How well do first-principles methods describe TiCl2 (P-3m1)?

Lattice constant c. Calculations give 6.213 Å with rVV10 and 6.259 Å with PBE+D3(BJ). Measurements give 5.875 Å, 5.88 Å (CdI2 type (C6)) and 5.87 Å (CdI2 type).